DFT results

a (110)-oriented Sr₃Cu₂In₄ surface (space group C2/m, No. 12) (d_slab = 8.6 Å) was studied in r²SCAN (remark: doubtful: the cells may differ in a second way, such as a distortion that only some of them made, so their differences needn't come from the stated change), where its surface energy equals 0.7 J/m2. Within HSE, a (101)-oriented Y₄AgZn surface (space group P4/mmm, No. 123) (d_slab = 10.2 Å) is found to have a work function of 2.9 eV. Within r²SCAN, a (110)-oriented AlVO₄ surface (space group Cmcm, No. 63) (d_slab = 4.5 Å) is found to have a theoretical smallest direct gap of 2.270 eV. The In_Si defect (next to 4 Ge) in Sn₃Ge₈Si₃ (space group P1, No. 1) (on 1 of 6 sublattice sites) was studied in GGA-PBEsol, where its substitution energy equals 0.2 eV. Within GGA-PBEsol, a neutral Ag-on-Zn antisite in Pd9AgZn2 (space group P4/mmm) (48-atom cell, from the pure elements) is found to have a formation energy of 1.2 eV. Within r2SCAN+rVV10, the Zn_Ag defect in a sheet of Ag₂HfCl₆ (on 1 of 8 sublattice sites) is found to have an electron affinity of 4.2 eV. A neutral Te vacancy in Ti2Te (space group I4/mmm) (27-atom cell) was studied in r²SCAN, where its density of states within about 0.4 eV of the Fermi level equals 1.012 states/eV per atom. Within r²SCAN, the Rh_Ge defect in Ge₂N₂O (space group Cm, No. 8) (on 1 of 12 sublattice sites) is found to have a substitution energy of 4.7 eV.